DFT results

| formula | system | functional | remark | ¹⁷O quadrupole coupling C_Q (eQV_zz/h) [MHz] | EFG asymmetry parameter η |
|---|---|---|---|---|---|
| amorphous InGaZnO4 of low density (5.24 g/cm³) | O atom (bonded to 2 In and 1 Ga; 2.79 Å from the defect) at an O vacancy holding two H (charge +2; as one H on metal and a hydroxyl; the missing O was bonded to 2 Ga and 2 Zn; nearest metals Ga at 1.8 Å, Ga at 1.9 Å, Zn at 2.6 Å, Zn at 3.4 Å and Zn at 3.6 Å) | DFT-r2SCAN | such values missed their lab check; a learned potential made the glass; includes a lasting rearrangement of the glass | 4.88 | 0.67 |